Computed values

Q: What does r2SCAN shifted to the HSE06 gap give for Sm2FeN3 (Immm)?
A: The long-wavelength index of refraction is 3.47, the high-frequency dielectric constant is 12.0, the refractive index n (λ = 589 nm) is 4.48, the long-wavelength birefringence is 0.295, the Δn(589 nm) is 2.747 and the direct absorption edge (α = 1 μm⁻¹) is 1.27 eV.

Task: estimate the r2SCAN+U shifted to the HSE06 gap result for PbCdNiO4 (Imma).
Answer: long-wavelength index of refraction 2.20, high-frequency dielectric constant 4.86, refractive index n (λ = 589 nm) 2.38, long-wavelength birefringence 0.107, Δn(589 nm) 0.104 and direct absorption edge (α = 1 μm⁻¹) 2.32 eV